DFT results

| formula | space group | system | method | E(ε) − E(0) [meV atom⁻¹] | mean biaxial stress (tension positive) [GPa] |
|---|---|---|---|---|---|
| ordered Mg₀.₇₅Hg₀.₂₅Se | P4̄3m, cubic | (111)-plane biaxial strain: +2.4% | PBEsol+D3(BJ) | 7.345 | 1.816 |